r2SCAN gives Ir9NbTi2 (No. 164) a longitudinal speed of sound in a polycrystal of 5.707 km/s, a transverse speed of sound in a polycrystal of 3.310 km/s and an elastic Debye temperature of 448.3 K. LDA gives InCuZnMgS4 (No. 82) a longitudinal speed of sound in a polycrystal of 5.275 km/s, a transverse speed of sound in a polycrystal of 2.561 km/s and an elastic Debye temperature of 315.0 K.